DFT results

In experiments on GaP0.5As0.5 (alloy, F-43m), the smallest direct gap is 2.04 eV (polycrystal, 1e+17 carriers per cm³, 300 K, electroreflectance). Calculations on CuAu-ordered Ga2PAs (space group P-4m2) (-0.5% biaxial strain in the (001) plane) with HSE06@PBE yield a calculated E_g (direct) of 1.621 eV.

With Stillinger-Weber (force field), we obtain for tetragonal ordered HgS0.8Te0.2 (space group I-4m2, #119) an average volume per atom of 26.6 Å³/atom.

Calculations on trigonal chromium sulfide (Cr5S8) (space group P-3m1, #164) (at p = 2 GPa) with PBE yield a N(E) within ~0.4 eV of E_F of 0.440 states/eV per atom and a degree of spin polarisation around E_F of 67.21 %.

Calculations on PtIn2 (space group Fm-3m) with PET-MAD-S 1.6 (machine-learned potential) yield a polycrystalline P-wave velocity of 3.313 km/s, an aggregate shear-wave velocity V_S of 1.433 km/s and a Debye temperature Θ_D from the average sound velocity of 172.2 K.